First-principles data

TPSS gives MgHgTe2 [Pmn21] a formation energy of -0.5 eV per atom.
GGA-PBEsol predicts that CaSn<sub>2</sub>Te<sub>3</sub> [P-3m1, No. 164] has an elastic constant C13 of 34.48 GPa, an elastic constant C33 of 66.88 GPa, an elastic constant C44 of 41.56 GPa, a Poisson's ratio (Hill average) of 0.254, a longitudinal speed of sound in a polycrystal of 3.705 km/s and a transverse speed of sound in a polycrystal of 2.128 km/s.
GGA-PBEsol gives GdNi2 [Fd-3m] (remark: without LO-TO splitting) a highest zone-center phonon of 267 cm⁻¹.
HSE12s gives Ni<sub>2</sub>RhTi<sub>3</sub> [P4/mmm, No. 123] (remark: doubtful: this method may have relaxed the cell to another structure than the given one) a density of states within about 0.2 eV of the Fermi level of 0.653 states/eV per atom.
When CaSiO3 (wollastonite, P-1) is measured, the static permittivity is 6. r²SCAN predicts that davemaoite (monocalcium silicate) [Pm-3m, No. 221] has a static dielectric constant of 20.
HSE06+D3 gives HfS<sub>2</sub>Se<sub>2</sub>Zr [Cm, No. 8] (+2% uniaxial strain along [010]) (remark: without LO-TO splitting) a highest zone-center phonon of 310 cm⁻¹.
revPBE0 predicts that AlNbO4 [Pnc2] (+2.4% uniaxial strain along [100]) has a theoretical smallest direct gap of 5.683 eV, an energy relative to the unstrained cell of 5.963 meV/atom and a uniaxial stress, positive in tension of 7.876 GPa.
HSE predicts that Ta2WNi [P4/mmm] has a volume of 16 Å³ per atom.
r2SCAN+rVV10 gives AsCo<sub>2</sub>GeY [Fmm2, No. 42] a volume of 16 Å³ per atom.
WC gives Cu<sub>2</sub>Ni<sub>5</sub>Pd [I4/mmm, No. 139] a density of states within about 0.2 eV of the Fermi level of 1.154 states/eV per atom, a spin polarisation near the Fermi level of -61.07 % and a largest spin moment on one atom of 0.584 μB.
PET-OMat-S (machine-learned potential) gives HI<sub>2</sub>K [I4/mcm, No. 140] (+3% biaxial strain in the (001) plane, other dimensions held) an energy relative to the unstrained cell of 5.351 meV/atom and a mean in-plane stress, positive in tension of 0.702 GPa.
SOGGA predicts that Al<sub>2</sub>Cu<sub>2</sub>SeTe<sub>3</sub> [C2, No. 5] has a hole mass (harmonic mean over directions) of 0.243 m_e.
GGA-PBEsol gives AgAuNiSr [R3m, No. 160] a bulk modulus of 57 GPa.
rMGGAC gives BrCl<sub>5</sub>Cs<sub>2</sub>Si [I4mm, No. 107] (remark: doubtful) a hole mass (harmonic mean over directions) of 1.809 m_e.
rVV10 predicts that Mo<sub>3</sub>S<sub>4</sub>SeTe [Cm, No. 8] (at 4 GPa) has a lowest optical phonon at the zone centre (negative if imaginary) of 94.33 cm⁻¹.
GGA-PBEsol predicts that CrN<sub>3</sub>NbW [P3m1, No. 156] (remark: not the ground state; doubtful; without LO-TO splitting) has a highest zone-center phonon of 598 cm⁻¹.
MS-PBEl predicts that AgLa<sub>2</sub>Si [Fm-3m, No. 225] has a formation energy of -0.4 eV per atom.
Experiment gives unstrained V2O5 (Pmmn) a band gap of 2.1 eV. HSE predicts that α-V2O5 [Pmmn] (+3% biaxial strain in the (100) plane, other dimensions held) has a theoretical band gap of 3.5 eV.
r²SCAN predicts that Au<sub>2</sub>BaCdZn [F222, No. 22] has a formation energy of -0.5 eV per atom.
r2SCAN+D3(BJ)-ATM gives Au<sub>2</sub>Cs<sub>3</sub>KP<sub>2</sub> [Pm, No. 6] a hole mass (harmonic mean over directions) of 1.339 m_e.
r2SCAN+SOC gives Cu2In [C2/c] a density of states within about 0.2 eV of the Fermi level of 0.272 states/eV per atom.
In experiments on MgTiO3 (R-3), the band gap is 3.7 eV (geikielite). AM05 gives geikielite (magnesium metatitanate) [R-3, No. 148] a theoretical band gap of 3.6 eV.
DFT-LDA predicts that Hg<sub>3</sub>La<sub>2</sub>Si<sub>2</sub>Zn<sub>3</sub> [C2, No. 5] (remark: doubtful: it includes the strain energy of another functional's geometry) has an energy of mixing from LaZn3Si and LaHg3Si in the I4mm structure of -19.95 meV/atom.
GGA-PBEsol gives GaLa<sub>2</sub>Ni [R3m, No. 160] a lowest optical phonon at the zone centre (negative if imaginary) of 104.3 cm⁻¹.